Calculated properties

According to DFT-r2SCAN, GaPtNiSc (space group #187) has a number of 4s electrons per gallium atom in filled states of 1.3, a barycentre of the filled part of the Ga 4s band referenced to the Fermi energy of -7.06 eV, a number of 4p electrons per gallium atom in filled states of 2.5 and a barycentre of the filled part of the Ga 4p band referenced to the Fermi energy of -3.49 eV.
According to r²SCAN+rVV10, K2PtAs2 (space group Cmcm) has an average Bader volume of K of 22.3 Å3, an average Bader volume of Pt of 24.7 Å3 and an average Bader volume of As of 33.6 Å3.